DFT results

compound; case; method; remark; reaction energy from the separated reactants to the adsorbed products [eV]
amorphous HfO2 with 6.7 OH per nm²; "reaction Hf(NEtMe)4 → HfC12H32N4(H)* (in which the surface's O-H bond parts, with what it took from the surface in brackets; Hf(NEtMe)4 = tetrakis(ethylmethylamido)hafnium) at a full inhibitor layer of acetylacetone (enol) (bound by Hacac + OH* → C5H7O2* + H2O; 3.3 per nm²), 1.19 nm² cell"; HSE06-D3(BJ)//r2SCAN+rVV10; "not checked against measurements; a product has no bond to the surface, and might desorb; one patch of a glass that a learned potential made"; 0.61